DFT results

[r²SCAN] K₂U₃O₈(TeO₃)₂ [P1̄, No. 2]: average Bader volume per K atom = 20.0 Å3, average Bader volume per U atom = 14.5 Å3, average Bader volume per Te atom = 20.9 Å3, average Bader volume per O atom = 16.4 Å3
[r2SCAN shifted to the HSE06 gap] SrPuO2(SeO3)2 [P-1]: n(589 nm) at 25° from c = 1.89, index of refraction at 589 nm along a principal axis tilted 22° from a = 1.95, index of refraction at 18° to the b-axis for a wavelength of 589 nm = 2.01